PET-OMat-S (machine-learned potential) predicts that HfGaZn (space group Imma, orthorhombic) (remark: without LO-TO splitting) has a top zone-centre optical mode of 293 cm-1.